Computed values

Within r2SCAN+rVV10, the reaction Sn* + 4 F* + NMe3(g) → Sn vacancy + SnF4(NMe3)(g) at a top Sn atom (originally bonded to 6 F) on SnF4(001) (1.65 nm² cell) (remark: not checked against measurements) is found to have a ΔE_rxn per atom removed (overall reaction) of 2.91 eV.
Within rev-vdW-DF2//r2SCAN+rVV10, the reaction Zr* + 4 F* + CO(g) → Zr vacancy + ZrF4(CO)(g) at a top Zr atom (originally bonded to 6 F; already out on the surface, 6.4 Å from its lattice site) on fluorinated m-ZrO2(-111), F areal density 18.0 × 10¹⁴ cm⁻² (in a rebuilt form of the surface, 1.33 nm² cell) (remark: not checked against measurements; the surface has many rebuilt forms, and lower ones may exist; the surface is metastable, as it has a lower form) is found to have a ΔE_rxn per atom removed (overall reaction) of 1.74 eV.
Within r2SCAN+rVV10, the reaction Ga* + 3 F* + 3 CF3COOH(g) → Ga vacancy + Ga(CF3COO)3(g) + 3 HF(g) at a top Ga atom (originally bonded to 3 F and 2 O) on fluorinated β-Ga2O3 (010) surface with an F coverage of 11.6 nm⁻² (1.37 nm² cell) (remark: this method missed its lab check on which materials etch; the surface is metastable, as it has a lower form) is found to have a ΔE_rxn per atom removed (overall reaction) of 4.41 eV.
The reaction Al* + 3 F* + TMEDA(g) → Al vacancy + AlF3(TMEDA)(g) (TMEDA = tetramethylethylenediamine) at a top Al atom (originally bonded to 5 F) on α-AlF3 (11-20) surface (1.39 nm² cell) was studied in ωB97M-V//r2SCAN+rVV10 (remark: not checked against measurements), where its ΔE_rxn per atom removed (overall reaction) equals 1.81 eV.